Computed values

formula & system & functional & remark & activation barrier from the adsorbed reactant [eV] \\
\hline
reaction Ru(C6H6)(chd)* → Ru(cyclo[CH2CHCHCHCHCH])(C6H6)* + H* on Al-terminated RuAl(100) precovered with 4.3 C2H5 per nm² & 1.61 nm² cell, chd: 1,3-cyclohexadiene & RPBE//rev-vdW-DF2 & the reactant is unbound in this method, so this means little & 1.41 \\